[MACE-MPA-0 (machine-learned potential)] CuN2S2Sc3 in P-4m2: formation energy from the elements = -1.35 eV/atom
[r2SCAN+rVV10] BNiTa in Cmcm: calculated VBM–CBM gap = 0.00 eV
[r²SCAN] CeY3Ag2 in P4/mmm: volume = 26.1 Å³/atom
[r²SCAN] Au4Cs2KRbSe4 in Imm2, [100] axis strained uniaxially by +1%: one-third of the trace of the high-frequency dielectric tensor = 4.302, direction-averaged n(0) = 2.074
[HSE06] GaInNa2Te4 in I-4, at 8 gigapascals: calculated VBM–CBM gap = 1.07 eV
[HSE06] Al2CdSeTe3 in P1, [010] axis strained uniaxially by -1.5%: calculated smallest valence-to-conduction band gap at the same k-point = 2.519 eV
[HSE06] Cu5Pt in P4/mmm: volume = 12.6 Å³/atom
[PBEsol] Au2Zn in C2/m: density ρ = 16.03 g/cm³, average nearest-neighbor distance ⟨dNN⟩ = 2.693 angstrom, mean Zn–neighbor distance (12 nearest neighbors) = 2.774 angstrom
[SevenNet-l3i5+D3(BJ) (machine-learned potential)] ClP3 in Cmc21 (remark: doubtful: it relaxed to a cell whose proportions differ from the given one's by over 8%; without LO-TO splitting): highest Γ-point phonon frequency = 439 1/cm
[WC] BaHBrCl in Pm, +1% biaxial strain in the (001) plane, other dimensions held: ΔE vs. the undeformed cell = 1.275 meV atom⁻¹, average of the two in-plane principal stresses (tension taken as positive) = 0.740 GPa
[LDA] Ta4Mo3 in P6/mmm: DOS within ~0.4 eV of EF = 0.813 states/eV per atom
[vdW-DF2] LuSi (lutetium monosilicide) in Cmcm: DOS within ~0.2 eV of EF = 0.475 states/eV per atom, mean Fermi velocity ⟨vF⟩ = 4.792 10⁵ m/s